Calculated properties

Ta5NbMo6 (space group No. 71) by r²SCAN+SOC -> density of states within about 0.4 eV of the Fermi energy 0.725 states/eV per atom
Au8Sn (space group I4/mmm), (110) surface, 12.5 Å film by WC (remark: doubtful: it includes the strain energy of another functional's geometry) -> surface energy per unit area 1.1 J/m^2
(100) LaScTiIr2 surface (space group No. 119), 6.4 Å thick layer by r²SCAN+D3(BJ)-ATM -> density of states within about 0.2 eV of the Fermi energy 0.796 states/eV per atom
(0001) Ba6Sr8Ni surface (space group No. 148), 13.9 Å thick layer by r²SCAN -> density of states within about 0.2 eV of the Fermi energy 1.196 states/eV per atom
Sc6WSb2 (space group No. 157), Sc-site Zr (Zr_Sc) (11-fold site), 1 in every 18 substituted by rev-vdW-DF2 (remark: doubtful: it includes the strain energy of another functional's geometry) -> substitution energy E_sub 0.3 eV
(10-10) Zr8NO2 surface (space group No. 164), 17.5 Å thick layer by r²SCAN+D3(BJ) -> WF 3.1 eV
(110) Cs2Ga2As2O surface (space group No. 12), 11.4 Å thick layer by MACE-MPA-0 (machine-learned potential) -> surface energy per unit area 0.4 J/m^2
wurtzite magnesium telluride, Te-site Br (Br_Te), 1 in every 18 substituted by SCAN (remark: doubtful) -> total spin moment per cell 0.258 μ_B, maximum site-projected spin moment 0.007 μ_B
Hg6S5Te (space group No. 5) by r²SCAN+D3(BJ) -> unit-cell edge length a 7.486 Å, c 19.30 Å
Zr5Te4 (space group No. 87) by SCAN+rVV10 (remark: doubtful: it includes the strain energy of another functional's geometry) -> formation enthalpy -0.9 eV/atom
(110) Fe2CoPd3 surface (space group No. 123), 5.6 Å thick layer by r²SCAN (remark: doubtful) -> electron spin polarization in an energy window around EF -72.61 %
Ag4BiSb (space group No. 216), Bi-site Ge (Ge_Bi), 1 in every 4 substituted by mBEEF (remark: doubtful: it includes the strain energy of another functional's geometry) -> substitution energy E_sub 0.4 eV
Rb4IrO4 (space group No. 12), neutral Rb monovacancy (V_Rb) (4-fold site), supercell of 36 atoms by HSE (remark: doubtful) -> computed maximum bandgap in the neighbourhood of the Fermi energy 0.927 eV
NiCu6Ru2 (space group Immm) by PBEsol+DMFT -> computed bandgap 0.0 eV
Sr2ZnAl3 (space group Cm), Ba substituting for Sr (site 2 of 2), 1 in 8 by GGA-PBEsol -> density of states within about 0.4 eV of the Fermi energy 0.466 states/eV per atom
Sr2SnRuO6 (space group No. 12) by LDA (remark: doubtful: it includes the strain energy of another functional's geometry) -> formation enthalpy -2.4 eV/atom